First-principles data

r2SCAN meta-GGA gives Co2HfAl (Fm-3m) a plasma frequency of 4.01 eV, a rms Fermi velocity of 6.08 ×10⁵ m/s and a resistivity times mean free path of 18.8 ×10⁻¹⁶ Ω m².
r2SCAN meta-GGA predicts that Ag1 Ga2 Sr2 (C2/m) has a plasma frequency of 2.58 eV, a rms Fermi velocity of 3.90 ×10⁵ m/s, a resistivity times mean free path of 30.6 ×10⁻¹⁶ Ω m², a lowest plasma frequency of 1.86 eV, a highest plasma frequency of 3.29 eV and a resistivity times mean free path along best axis of 18.6 ×10⁻¹⁶ Ω m².
r2SCAN meta-GGA predicts that P2 Pt6 Sr1 (Pa-3) has a plasma frequency of 1.89 eV, a rms Fermi velocity of 2.51 ×10⁵ m/s and a resistivity times mean free path of 36.8 ×10⁻¹⁶ Ω m².
r2SCAN meta-GGA gives Cu14 Si1 Zn1 (Amm2) a plasma frequency of 6.38 eV, a rms Fermi velocity of 7.66 ×10⁵ m/s, a resistivity times mean free path of 10.1 ×10⁻¹⁶ Ω m², a lowest plasma frequency of 6.12 eV, a highest plasma frequency of 6.84 eV and a resistivity times mean free path along best axis of 9.20 ×10⁻¹⁶ Ω m².
r2SCAN meta-GGA gives Pt2ZnSi2 (C2/m) a plasma frequency of 4.44 eV, a rms Fermi velocity of 6.72 ×10⁵ m/s, a resistivity times mean free path of 17.7 ×10⁻¹⁶ Ω m², a lowest plasma frequency of 4.04 eV, a highest plasma frequency of 4.76 eV and a resistivity times mean free path along best axis of 15.5 ×10⁻¹⁶ Ω m².
r2SCAN meta-GGA predicts that Co4 Pd1 S8 (C2/m) has a plasma frequency of 1.33 eV, a rms Fermi velocity of 2.15 ×10⁵ m/s, a resistivity times mean free path of 69.9 ×10⁻¹⁶ Ω m², a lowest plasma frequency of 0.98 eV, a highest plasma frequency of 1.58 eV and a resistivity times mean free path along best axis of 50.0 ×10⁻¹⁶ Ω m².
r2SCAN meta-GGA predicts that CaBe2Ge2-type ThCo2P2 has a plasma frequency of 3.38 eV, a rms Fermi velocity of 4.78 ×10⁵ m/s, a resistivity times mean free path of 21.1 ×10⁻¹⁶ Ω m², a lowest plasma frequency of 1.37 eV, a highest plasma frequency of 4.02 eV and a resistivity times mean free path along best axis of 14.8 ×10⁻¹⁶ Ω m².
r2SCAN meta-GGA predicts that HfTiN (P3m1) has a plasma frequency of 3.88 eV, a rms Fermi velocity of 3.08 ×10⁵ m/s, a resistivity times mean free path of 11.3 ×10⁻¹⁶ Ω m², a lowest plasma frequency of 3.81 eV, a highest plasma frequency of 4.01 eV and a resistivity times mean free path along best axis of 10.7 ×10⁻¹⁶ Ω m².
r²SCAN+rVV10 predicts that ordered YTe0.5Se0.25S0.25 (P2/m) has a plasma frequency of 2.51 eV, a rms Fermi velocity of 4.49 ×10⁵ m/s, a resistivity times mean free path of 38.1 ×10⁻¹⁶ Ω m², a lowest plasma frequency of 1.49 eV, a highest plasma frequency of 2.92 eV and a resistivity times mean free path along best axis of 29.3 ×10⁻¹⁶ Ω m².
r2SCAN meta-GGA predicts that La2 Pd1 Pt3 Zn4 (P-4m2) has a plasma frequency of 4.17 eV, a rms Fermi velocity of 5.51 ×10⁵ m/s, a resistivity times mean free path of 16.3 ×10⁻¹⁶ Ω m², a lowest plasma frequency of 3.60 eV, a highest plasma frequency of 4.43 eV and a resistivity times mean free path along best axis of 14.2 ×10⁻¹⁶ Ω m².
r2SCAN meta-GGA gives TaMnSi (Pnma) a plasma frequency of 2.20 eV, a rms Fermi velocity of 3.24 ×10⁵ m/s, a resistivity times mean free path of 35.3 ×10⁻¹⁶ Ω m², a lowest plasma frequency of 2.09 eV, a highest plasma frequency of 2.30 eV and a resistivity times mean free path along best axis of 31.9 ×10⁻¹⁶ Ω m².
r2SCAN meta-GGA gives Ca1 Cu1 La1 Rh1 (Amm2) a plasma frequency of 3.58 eV, a rms Fermi velocity of 4.66 ×10⁵ m/s, a resistivity times mean free path of 18.6 ×10⁻¹⁶ Ω m², a lowest plasma frequency of 2.78 eV, a highest plasma frequency of 4.32 eV and a resistivity times mean free path along best axis of 14.0 ×10⁻¹⁶ Ω m².
r2SCAN meta-GGA gives Ag1 B1 Pd3 (Amm2) a plasma frequency of 5.76 eV, a rms Fermi velocity of 7.64 ×10⁵ m/s, a resistivity times mean free path of 11.8 ×10⁻¹⁶ Ω m², a lowest plasma frequency of 5.40 eV, a highest plasma frequency of 5.97 eV and a resistivity times mean free path along best axis of 10.6 ×10⁻¹⁶ Ω m².
r2SCAN meta-GGA gives Au6 Ca5 Si4 (Cm) a plasma frequency of 2.42 eV, a rms Fermi velocity of 3.37 ×10⁵ m/s, a resistivity times mean free path of 36.3 ×10⁻¹⁶ Ω m², a lowest plasma frequency of 1.22 eV, a highest plasma frequency of 3.43 eV and a resistivity times mean free path along best axis of 18.5 ×10⁻¹⁶ Ω m².
r2SCAN meta-GGA predicts that Ga1 Ni8 Sb2 (C2/m) has a plasma frequency of 3.74 eV, a rms Fermi velocity of 3.06 ×10⁵ m/s, a resistivity times mean free path of 11.6 ×10⁻¹⁶ Ω m², a lowest plasma frequency of 3.45 eV, a highest plasma frequency of 4.02 eV and a resistivity times mean free path along best axis of 10.6 ×10⁻¹⁶ Ω m².
r2SCAN meta-GGA predicts that La3Pd7Au2 (R-3m) has a plasma frequency of 2.61 eV, a rms Fermi velocity of 3.07 ×10⁵ m/s, a resistivity times mean free path of 24.3 ×10⁻¹⁶ Ω m², a lowest plasma frequency of 2.10 eV, a highest plasma frequency of 3.40 eV and a resistivity times mean free path along best axis of 14.8 ×10⁻¹⁶ Ω m².
r2SCAN meta-GGA gives ordered Mg0.8Zn0.2Ga (P4/mmm) a plasma frequency of 9.24 eV, a rms Fermi velocity of 13.5 ×10⁵ m/s, a resistivity times mean free path of 8.14 ×10⁻¹⁶ Ω m², a lowest plasma frequency of 7.97 eV, a highest plasma frequency of 9.81 eV and a resistivity times mean free path along best axis of 7.37 ×10⁻¹⁶ Ω m².
r2SCAN meta-GGA gives TiPd5Au2 (I4/mmm) a plasma frequency of 3.35 eV, a rms Fermi velocity of 3.95 ×10⁵ m/s, a resistivity times mean free path of 22.2 ×10⁻¹⁶ Ω m², a lowest plasma frequency of 3.26 eV, a highest plasma frequency of 3.53 eV and a resistivity times mean free path along best axis of 21.5 ×10⁻¹⁶ Ω m².
r2SCAN meta-GGA predicts that La3 Pt8 Sr1 (R3m) has a plasma frequency of 3.43 eV, a rms Fermi velocity of 4.15 ×10⁵ m/s, a resistivity times mean free path of 18.1 ×10⁻¹⁶ Ω m², a lowest plasma frequency of 3.38 eV, a highest plasma frequency of 3.52 eV and a resistivity times mean free path along best axis of 17.2 ×10⁻¹⁶ Ω m².
r2SCAN meta-GGA predicts that Al1 Ca2 Ir2 Mg1 (Ibam) has a plasma frequency of 3.09 eV, a rms Fermi velocity of 5.62 ×10⁵ m/s, a resistivity times mean free path of 32.3 ×10⁻¹⁶ Ω m², a lowest plasma frequency of 2.36 eV, a highest plasma frequency of 3.46 eV and a resistivity times mean free path along best axis of 26.6 ×10⁻¹⁶ Ω m².
r2SCAN meta-GGA predicts that Ag1 Ca2 Pt4 Sn3 (P-4m2) has a plasma frequency of 4.25 eV, a rms Fermi velocity of 5.21 ×10⁵ m/s, a resistivity times mean free path of 15.3 ×10⁻¹⁶ Ω m², a lowest plasma frequency of 3.64 eV, a highest plasma frequency of 4.52 eV and a resistivity times mean free path along best axis of 12.8 ×10⁻¹⁶ Ω m².
r2SCAN meta-GGA predicts that Cu11 Ni1 Y1 (C2/m) has a plasma frequency of 4.99 eV, a rms Fermi velocity of 5.72 ×10⁵ m/s, a resistivity times mean free path of 11.9 ×10⁻¹⁶ Ω m², a lowest plasma frequency of 4.21 eV, a highest plasma frequency of 5.41 eV and a resistivity times mean free path along best axis of 10.5 ×10⁻¹⁶ Ω m².
r²SCAN+rVV10 gives Ba4La3YTe8 (R-3m) a plasma frequency of 3.38 eV, a rms Fermi velocity of 5.75 ×10⁵ m/s, a resistivity times mean free path of 25.9 ×10⁻¹⁶ Ω m², a lowest plasma frequency of 3.16 eV, a highest plasma frequency of 3.48 eV and a resistivity times mean free path along best axis of 24.7 ×10⁻¹⁶ Ω m².
r2SCAN meta-GGA gives Cu4 Sn6 Zr3 (I4/mmm) a plasma frequency of 3.23 eV, a rms Fermi velocity of 5.61 ×10⁵ m/s, a resistivity times mean free path of 27.9 ×10⁻¹⁶ Ω m², a lowest plasma frequency of 2.13 eV, a highest plasma frequency of 3.65 eV and a resistivity times mean free path along best axis of 22.2 ×10⁻¹⁶ Ω m².